Calculated properties

Within r2SCAN+U, Co2ScAl3O8 [#4] is found to have a largest atom-resolved magnetic moment of 2.56 μ_B, a magnetization of 0.00 T and an energy of the lowest non-ferromagnetic order relative to the ferromagnetic state of -16 meV per magnetic atom.